First-principles data

Hf1 N4 Nb2 Ta1 [P2/m], at 5 GPa / LDA / V/N: 10.4 Å³ per atom
Sn2S3Se [Cm], +1.5% biaxial strain in the (100) plane, other dimensions held / PBE+D3 / total energy per atom referenced to zero strain: 4.573 meV per atom / average of the two in-plane principal stresses (tension taken as positive): 2.011 GPa